According to DFT (r2SCAN), Ti₅Ga₃Al [P6₃/mcm] has an electronic DOS at the Fermi energy of 0.62 per eV per atom.
According to DFT (r2SCAN), Ca₂Pd₁₇ [R-3m] has an electronic DOS at the Fermi energy of 1.14 per eV per atom.
According to DFT (r2SCAN), Sc3Ru2Ge [P4/mmm] has an electronic DOS at the Fermi energy of 0.36 per eV per atom.
According to DFT (r2SCAN), Ca₈In₂Bi [C2/m] has an electronic DOS at the Fermi energy of 0.55 per eV per atom.
According to DFT (r2SCAN), CaLa₄Mg₂ [R-3m] has an electronic DOS at the Fermi energy of 1.15 per eV per atom.
At the DFT (r2SCAN) level, LaIrCuAl₅ [Imm2] shows an electronic DOS at the Fermi energy of 0.31 per eV per atom.
According to DFT (r2SCAN), La3ZnO6 [Cmc21] has an electronic DOS at the Fermi energy of 0.25 per eV per atom.
At the DFT (r2SCAN) level, LiLa₂Pt₄Ge₃ [P-4m2] shows an electronic DOS at the Fermi energy of 0.47 per eV per atom.
At the DFT (r2SCAN) level, Sc₂Pd₅Ge [Pbam] shows an electronic DOS at the Fermi energy of 0.58 per eV per atom.
At the DFT (r2SCAN) level, Ba₂AuIn₁₂ [P4/nbm] shows an electronic DOS at the Fermi energy of 0.34 per eV per atom.
At the DFT (r2SCAN) level, Zr₃Ni [Cmcm] shows an electronic DOS at the Fermi energy of 1.11 per eV per atom.
At the DFT (r2SCAN) level, Sr2Ca2In2N [I41/amd] shows an electronic DOS at the Fermi energy of 0.42 per eV per atom.
According to DFT (r2SCAN), Y2GaSi2 [Immm] has an electronic DOS at the Fermi energy of 0.45 per eV per atom.
At the r2SCAN+rVV10 level, CoPd₅Se₁₂ [C2/m] shows an electronic DOS at the Fermi energy of 0.17 per eV per atom.
At the DFT (r2SCAN) level, Nb₁₂PdAl₃ [Pmmm] shows an electronic DOS at the Fermi energy of 1.21 per eV per atom.
According to DFT (r2SCAN), Sc₇Au₂Te₂ [Imm2] has an electronic DOS at the Fermi energy of 0.79 per eV per atom.